{"formula": "ordered Mg0.25Zn0.75", "sg": "P63/mmc", "xc": "PET-OMAD-S (machine-learned potential)", "bulk modulus B [GPa]": 68}
{"formula": "Sc2Te3", "case": "2D sheet", "xc": "PBEsol", "electron affinity (EA) [eV]": 4.83}
{"formula": "CoNiB2", "sg": "Amm2", "case": "Au substituting for Co, 16.7% Au", "xc": "PBEsol", "electronic density of states near the Fermi level (within about 0.4 eV) [states/eV per atom]": 0.418}
{"formula": "ordered In0.5Ga0.5P", "sg": "P3m1", "case": "In_P^{×} defect (next to 3 Ga and 1 In), 36-atom cell", "xc": "PBEsol+D3", "calculated gap between the highest occupied and lowest unoccupied levels [eV]": 0.000}
{"formula": "TaSi2(1 1 0) surface", "sg": "I4/mmm", "case": "9.3 Å film", "xc": "PBE", "surface energy γ [J/m²]": 2.15}
{"formula": "Si6Sn3GeC2", "sg": "P3", "xc": "PBEsol", "remark": "doubtful", "static dielectric constant κ": 18.1}
{"formula": "HfSnS2Se2", "sg": "Pm", "case": "Hf_i^{×} defect, 24-atom cell, from the pure elements", "xc": "revPBE", "remark": "doubtful: it includes the strain energy of another functional's geometry", "energy of formation [eV]": -2.36}
{"formula": "Mg2AsI(11-20) surface", "sg": "R3m", "case": "8.9 Å film", "xc": "PBE", "surface energy γ [J/m²]": 0.25}
{"formula": "ordered Sn0.5Si0.5O2(0 1 0) surface", "sg": "Cmmm", "case": "9.8 Å film", "xc": "HSE06@PBE", "ionization potential (IP) [eV]": 8.33}
{"formula": "A15 Mo3Si", "sg": "Pm-3n", "case": "neutral Mo vacancy, 32-atom cell", "xc": "LDA", "electronic density of states near the Fermi level (within about 0.4 eV) [states/eV per atom]": 0.510}
{"formula": "Ge2N2O(0 1 0) surface", "sg": "Cmc21", "case": "11.6 Å film", "xc": "PBEsol", "ionization potential (IP) [eV]": 6.67}
{"formula": "ordered Cd0.5Zn0.5S", "sg": "P3m1", "case": "Cd_Zn^{×} defect, 36-atom cell", "xc": "PBE0@PBE", "calculated widest band gap in the vicinity of the Fermi level [eV]": 3.292, "calculated gap between the highest occupied and lowest unoccupied levels [eV]": 3.292}